Calculated properties

formula	space group	case	method	result	experiment
Ca2PtO4	Cmmm	V_O× center (5-fold site), 28-atom supercell, elemental reference states	MACE-MPA-0 (machine-learned potential)	E_form 4.09 eV	-
V2IrC	R3m	(11-20) surface, 8.5 Å film	PBEsol	calculated bandgap 0.00 eV	-
MoVSe4	Pmma	-	LDA	density of states N(E) averaged over approximately E_F ± 0.4 eV 0.639 states/eV per atom; maximum spin magnetic moment on a single atom 0.000 μB	-
Sb4STe5	-	neutral Sb-on-Te antisite (site 2 of 3) in a sheet, 40-atom cell	PBEsol	electron work function 4.87 eV	-
RbAgC2	P4/mmm	Cs substituting for Rb, 1 in 8	PET-MAD-S 1.6 (machine-learned potential)	substitutional energy 0.06 eV	-
SiO2	Ibam	Se substituting for O (site 1 of 2), 8.33% Se	HISS	calculated maximum bandgap in the neighbourhood of the Fermi energy 6.029 eV; calculated HOMO-LUMO gap 6.029 eV	undoped SiO2 (amorphous, fused silica): band gap 9.0 eV (298 K)
HfGeO4	I41/a	Mn substituting for Hf, 1 in 4	HSE06	calculated maximum bandgap in the neighbourhood of the Fermi energy 2.341 eV; calculated HOMO-LUMO gap 2.341 eV; total magnetization of the cell 3 μB; maximum spin magnetic moment on a single atom 2.926 μB	-
V3WRu2	Cmmm	-	r2SCAN	calculated bandgap 0.00 eV	-
GdRu2B2	Fddd	(001) surface plane, film 9.7 angstroms in thickness	r2SCAN	electron work function 3.47 eV	-
Ta3Pd	Cmmm	(100) surface, 8.6 Å film	r2SCAN	density of states N(E) averaged over approximately E_F ± 0.2 eV 0.969 states/eV per atom	-
Au7Al5	C2/m	Si_Al center (12-fold site), substituted fraction x = 1/15	PET-OMat-S (machine-learned potential)	substitutional energy 0.95 eV	-
Ga5AlAs5Sb	Cm	-	r2SCAN	length of lattice vector a 7.037 Å; b-axis length 12.20 Å; lattice parameter c 7.039 Å	-